Calculated properties

Crystal	Space group	Method	Result
Zn2Ge2P3As	C2	PET-OMAD-S (machine-learned potential)	atomic volume 20 A^3/atom
Ba2Ir2RhAuB4	C222	DFT (LDA)	ΔHf -0.3 eV atom⁻¹